Computed values

When the orthorhombic Sc2S3(010) surface in Fddd (7.7-Å-thick slab) is calculated with vdW-DF3-opt1 (remark: doubtful: it includes the strain energy of another functional's geometry), the surface energy γ is 0.70 J m-2. When tetragonal Ga7FeN in I4mm is calculated with GGA-PBEsol, the electronic density of states near the Fermi level (within about 0.4 eV) is 0.560 states/eV per atom, the spin polarization around the Fermi energy is -33.04 % and the largest atomic spin magnetic moment is 2.389 μ_B. We ran r2SCAN+SOC on a Re-for-Ta substitution in C40 TaSi2 in P6422 (1-in-18 replacement) and found that its electronic density of states near the Fermi level (within about 0.4 eV) is 0.274 states/eV per atom. We ran HSE06 on kaliochalcite (KH3Cu2S2O10) (remark: doubtful) and found that its calculated max. energy gap near EF is 3.861 eV.